{"formula": "RuAl", "sg": "Pm-3m", "case": "Ge migration by the vacancy mechanism, starting from Ge on Ru's site and a vacancy of Ru, whose lowest pair has Ge moved to Al's site", "xc": "r²SCAN", "remark": "not checked against measurements; an upper bound; activation energies built on it missed their lab check", "barrier to long-range 3D migration [eV]": 2.31, "maximum saddle-point energy of the dopant-moving jumps, with the lowest dopant–vacancy pair as zero [eV]": 1.95}
{"formula": "reaction H2* → 2 H* on Al/Sc-terminated Al3Sc(111) precovered with 16.4 Al per nm²", "case": "surface cell area 1.16 nm²", "xc": "harmonic transition-state theory on r2SCAN+rVV10//rev-vdW-DF2", "remark": "the same calculation in rev-vdW-DF2 missed its lab check on clean surfaces' barriers", "200 °C forward rate constant, log10(k/s⁻¹)": 2.8, "300 °C forward rate constant, log10(k/s⁻¹)": 3.9, "400 °C forward rate constant, log10(k/s⁻¹)": 4.8, "log10 of the reactive sticking probability at 300 °C": -7.4}